Calculated properties

Within DFT-r2SCAN, a (20-1)-oriented surface of CuHf₄Si₄ (space group C2/m) is found to have a work function of 4.3 eV.
Within DFT-r2SCAN, GeSiO4 (space group P3121) is found to have a density of 3.50 g/cm³, an energy above competing phases of 49 meV/atom and a cohesive energy of 5.66 eV/atom.
Within r2SCAN+rVV10, a (100)-oriented surface of Ti₅LaSr₄O₁₅ (space group C2/m) is found to have a surface energy of 1.6 J/m².
ternary skutterudite Ge₃Ir₂Se₃ was studied in r2SCAN+rVV10, where its computed least direct gap equals 1.02 eV.
Zr₂Sb (space group I4/mmm) was studied in the Boltzmann equation for a metal (on r2SCAN's electron-phonon coupling, with PBEsol's spin-orbit correction), where its mean free path of electrons at 300 K in r2SCAN, with any correction for spin-orbit coupling equals 5.4 nm, its phonon-limited resistivity at 300 K equals 37.37 μΩ cm, its resistivity at 300 K of a square wire 8 nm wide in r2SCAN, with any correction for spin-orbit coupling equals 48.4 μΩ cm, its Drude lifetime of the electrons at 300 K in r2SCAN, with any correction for spin-orbit coupling equals 10.1 fs, its ratio of the highest to the lowest resistivity by direction in r2SCAN, with any correction for spin-orbit coupling equals 2.42 and its phonon-limited resistivity at 300 K along the best direction in r2SCAN, with any correction for spin-orbit coupling equals 30.07 μΩ cm.
Within r2SCAN+U with the gap of HSE06, with independent particles, V₁₆Bi₃O₃₂ (space group P1) is found to have a film's extinction coefficient k at 365 nm of 0.59 and a film's refractive index n at 365 nm of 2.15.
Ag2HgSnTe2Se2 (space group C2) was studied in r2SCAN+rVV10, where its formation energy equals -0.2 eV per atom.
YHfN2 (space group R-3m) was studied in G0W0 from r2SCAN, where its lifetime of electrons at 2 eV by G0W0 equals 7.2 fs, its inelastic mean free path of electrons at 2 eV by G0W0 equals 6.5 nm, its inelastic mean free path of electrons at 5 eV by G0W0 equals 1.4 nm, its lifetime of holes at 2 eV by G0W0 equals 5.5 fs and its inelastic mean free path of holes at 2 eV by G0W0 equals 4.3 nm.
Within AMSET without the carriers' screening of phonons (r2SCAN's bands fitted to HSE06's, with spin-orbit coupling), Mg2AsN3 (space group Cmc21) is found to have a mobility of holes at 900 K by AMSET of 2 cm²/(V s), a peak power factor with holes at 900 K by AMSET of 7.4 μW/(cm K²), a Seebeck coefficient with 10¹⁹ holes per cm³ at 900 K by AMSET of 567 μV/K, a peak figure of merit with holes at 900 K for an assumed lattice of 0.54, a mobility of holes at 900 K by AMSET along the second-best axis of 1 cm²/(V s) and a rate at which polar phonons scatter holes in the pure crystal at 900 K of 391.7 per ps.
Within DFT-HSE06, Ag₃Te₂ (space group C2/m) is found to have a volume of 26 Å³ per atom.
Within DFT-r2SCAN, InScN₂ (space group Pmc2₁) is found to have a formation energy of -1.0 eV per atom.
BiZnO3 (space group R3) was studied in a fit to the RPA's screening (on r2SCAN's bands), where its inverse range of the screening equals 1.38 Å⁻¹.
Within DFT-r2SCAN, Li₂MgGeO₄ (lithium magnesium germanate) (space group Pmn2₁) is found to have a magnetic moment of 0.0 μB per atom.
Within Boltzmann equation in the hybrid HSE06, AlIn₂P₃ (space group I-4m2) is found to have a share of the lattice thermal conductivity that is tunnelling between modes at 300 K by the Boltzmann equation in HSE06 of 0.26 %, a ratio of the best direction's lattice thermal conductivity to the worst's at 300 K by the Boltzmann equation in HSE06 of 1.42, a lattice thermal conductivity in its worst direction at 300 K by the Boltzmann equation in HSE06 of 28.46 W/(m K), a mean width of the phonons, as a share of their frequency, at 300 K by the Boltzmann equation in HSE06 of 0.46 %, a mean lattice thermal conductivity at 300 K by the Boltzmann equation in HSE06 of 36.38 W/(m K) and a mean lattice thermal conductivity in HSE06 at 300 K in grains of 20 nm of 4.4 W/(m K).
SnCu₃ (space group Cmcm) was studied in DFT-r2SCAN, where its spin polarisation of the current, negative for the minority spin equals 0.00 %, its lowest plasma frequency of any direction equals 5.76 eV, its highest plasma frequency of any direction equals 7.06 eV, its resistivity times mean free path equals 11.8 10⁻¹⁶ Ω m², its resistivity times mean free path, along the best axis equals 10.0 10⁻¹⁶ Ω m² and its resistivity times mean free path, along the worst axis equals 14.4 10⁻¹⁶ Ω m².
Within HSE06, on the structure from r2SCAN, of the electrons alone, at long wavelengths, Ti₂Sc₂O₇ (space group C2/m) is found to have a birefringence in HSE06 of 0.090 and a refractive index in HSE06 of 1.988.